First-principles data

## AlGa₂Ca [No. 62], (001) facet, 5.6-Å-thick slab
DFT-r2SCAN results
surface energy σ: 0.90 J/m^2

## AuPd₂Ca₃ [No. 65], (010) facet, 14.8-Å-thick slab
DFT-r2SCAN results
surface energy σ: 0.78 J/m^2

## rhombohedral indium monoselenide, Ga substitutional on Se (site 2 of 2), 1 of 14 replaced
PET-OMat-S+D3(BJ) (machine-learned potential) results
substitution energy E_sub: 2.64 eV

## AlTa₄Ge [No. 97], (100) facet, 12.5-Å-thick slab
SOGGA results
density of states within about 0.2 eV of the Fermi energy: 0.725 states/eV per atom

## Sn₂PbTe₃ [No. 71], (010) facet, 6.3-Å-thick slab
DFT-r2SCAN results
surface energy σ: 0.14 J/m^2

## Al₃Pt [No. 62], (100) facet, 10.2-Å-thick slab
DFT-HSE06 results
remark: doubtful
density of states within about 0.2 eV of the Fermi energy: 0.255 states/eV per atom

## Ca3Cu2 [P4/mbm]
r²SCAN-L results
density of states within about 0.4 eV of the Fermi energy: 0.677 states/eV per atom

## Cu₂Ni₂Ru [No. 166], (112̄0) facet, 7.7-Å-thick slab
DFT-HSE06 results
work function: 4.36 eV

## gadolinium vanadate [No. 88]
HSE12s results
largest local magnetic moment (spin contribution): 6.968 μB

## In₇N₂PAs₄ [No. 44], Sn substitutional on In (site 1 of 7), dopant: Sn, 14.3%
DFT-HSE06 results
calculated energy separation between the highest filled and lowest empty states: 0.000 eV

## In2Te5(II) [C2/c], sheet, 3 layers
rVV10 results
energy of cleavage: 0.40 J/m^2

## gallium fluoride [No. 63], neutral F monovacancy (site 2 of 4), supercell size: 24 atoms
r²SCAN+D4 results
cell spin magnetic moment: 1 μB
largest local magnetic moment (spin contribution): 0.078 μB

## Zn₂Au₁₀Sr [No. 2]
DFT (LDA) results
density of states within about 0.4 eV of the Fermi energy: 0.282 states/eV per atom

## Mo₂N₃ [No. 8], (010) facet, 8.5-Å-thick slab
DFT-HSE06 results
calculated minimum direct band gap: 0.801 eV

## FePdOTe [No. 129], (101) facet, 7.0-Å-thick slab
DFT-r2SCAN results
remark: doubtful: this method may have relaxed the cell to another structure than the given one
density of states within about 0.2 eV of the Fermi energy: 0.415 states/eV per atom
DOS spin polarization near EF: -22.99 %
largest local magnetic moment (spin contribution): 3.655 μB

## Ta2Nb4C3 [Cm], neutral Ta vacancy (site 2 of 2), 27-atom cell, from the pure elements
mBEEF results
remark: doubtful: it includes the strain energy of another functional's geometry
formation enthalpy: 4.89 eV